Formula & Space group & Case & Method & Remark & Result & measured \\
\hline
CaPd$_2$Ag$_4$ & I4/mmm, #139 & neutral Ag-on-Pd antisite (Ag$_{Pd}$), 28-atom host supercell, chemical potentials taken from the elemental phases & r2SCAN+SOC & doubtful: it includes the strain energy of another functional's geometry & E$_f$ 0.3 eV & - \\
Ca$_2$Cu$_3$Ga(10-10) & P6$_3$/mmc, #194 & 9.2 Å thick film & HSE06 & - & electronic density of states near the Fermi level (within about 0.2 eV) 0.394 states/eV per atom & - \\
CaZrP & P4/nmm, #129 & - & rVV10 & doubtful: it includes the strain energy of another functional's geometry & E$_f$ -0.9 eV per atom & - \\
Sn$_2$Te$_5$(100) & C2/m, #12 & 11.7 Å thick film & TM & - & conduction band minimum below the vacuum level 3.8 eV & - \\
SrPdMnGe$_2$(100) & I-4m2, #119 & 6.4 Å thick film & HSE06 & - & electronic density of states near the Fermi level (within about 0.2 eV) 0.310 states/eV per atom; degree of spin polarisation around E$_F$ 26.49 %; largest local spin magnetic moment μ$_{spin}$ 4.098 μB & - \\
Ga3AlP3As & Pmm2 & neutral Ga vacancy (site 2 of 3), 32-atom cell & HSE06 & doubtful: the moment doesn't fit the electron count, so bands are partly filled on this k-mesh & calculated largest gap near E$_F$ 1.142 eV; calculated occupied-unoccupied gap 0.000 eV; total spin moment m$_s$ of the cell 2 μB; largest local spin magnetic moment μ$_{spin}$ 0.412 μB & - \\
Pt$_2$Ni$_6$Ge$_3$Si$_5$ & Pm, #6 & neutral Ni vacancy (V$_{Ni}$) (site 4 of 6), 32-atom simulation cell & r2SCAN & - & electronic density of states near the Fermi level (within about 0.4 eV) 0.311 states/eV per atom & - \\
Rb$_3$Mn$_2$Br$_7$(100) & I4/mmm, #139 & 7.9 Å thick film & HSE06 & not the ground state & mean distance to the closest neighbouring atom 2.868 Å; z$_{max}$ − z$_{min}$ of the slab's atomic positions 6.949 Å; shortest interatomic distance d$_{min}$ 2.601 Å & - \\
Fe$_5$WSi$_4$ & - & slab cut parallel to the (110) plane, ca. 8 Å thick, in the ordered crystal's own setting & PBEsol & - & work function φ 4.9 eV & - \\
rhombohedral BaCeO$_3$(11-20) & - & 6.2 Å thick film & r2SCAN & - & calculated smallest valence-to-conduction band gap at the same k-point 2.490 eV & bulk BaCeO3 (perovskite, Pnma): band gap 3.2 eV \\
NbVRu$_2$ & P4/mmm, #123 & - & PBEsol & - & B$_0$ 262 GPa & - \\
Ba2AuCu & R3m & (11-20) surface, 9.1 Å film & HSE06 & - & work function φ 2.5 eV & - \\
Mg7Pd2Ag & P3m1 & (11-20) surface, 4.6 Å film & r2SCAN & doubtful & electronic density of states near the Fermi level (within about 0.2 eV) 0.416 states/eV per atom & - \\
BiSbS$_2$I$_2$ & Pmn2$_1$, #31 & - & r2SCAN+D3(BJ) & - & cell parameter a 4.119 Å; b-axis length 8.609 Å; unit cell dimension c 10.35 Å; calculated density 5.870 g/cm3; mean distance to the closest neighbouring atom 2.749 Å; mean interlayer d-spacing 8.608 Å & - \\
Hf$_3$Ge$_2$ & P4/mbm, #127 & - & optB88-vdW & - & electronic density of states near the Fermi level (within about 0.4 eV) 0.676 states/eV per atom & - \\
GaAl3As4 & P3m1 & neutral Ga-on-As antisite (site 4 of 4), 32-atom cell & RS-DDH & doubtful & calculated largest gap near E$_F$ 0.457 eV; total spin moment m$_s$ of the cell 0.500 μB; largest local spin magnetic moment μ$_{spin}$ 0.105 μB & undoped Ga0.25Al0.75As (alloy, F-43m): band gap 2.0 eV (300 K, indirect, Schottky barrier photoresponse) \\
LiRuO$_3$ & C2/m, #12 & - & PBEsol & - & electronic density of states near the Fermi level (within about 0.4 eV) 0.454 states/eV per atom & - \\
NiCuTe(001) & P4/nmm, #129 & 17.3 Å thick film & r2SCAN+rVV10 & - & work function φ 4.3 eV & - \\
MgTl$_2$SiTe$_4$(100) & I-42m, #121 & 4.2 Å thick film & TM & doubtful: it includes the strain energy of another functional's geometry & γ$_{surf}$ 0.3 J m⁻² & - \\
BaYPd$_2$Ga$_2$ & P-3m1, #164 & - & SCAN+rVV10 & - & electronic density of states near the Fermi level (within about 0.2 eV) 0.711 states/eV per atom & - \\
PtPdF$_5$ & C2/c, #15 & neutral Pt-on-Pd antisite (Pt$_{Pd}$), 28-atom host supercell, chemical potentials taken from the elemental phases & AM05 & doubtful: it includes the strain energy of another functional's geometry & E$_f$ 0.9 eV & - \\
HfZrCoSi$_2$(010) & C2/m, #12 & 5.8 Å thick film & HSE06 & - & electronic density of states near the Fermi level (within about 0.2 eV) 0.554 states/eV per atom & - \\
Sr$_2$CdO$_3$(10-10) & P-3m1, #164 & 12.3 Å thick film & HSE06 & - & ionisation energy 4.7 eV & - \\
Hf$_3$S$_4$SeTe & Cm, #8 & 2D sheet, 1-layer & rVV10 & - & conduction band minimum below the vacuum level 5.0 eV & - \\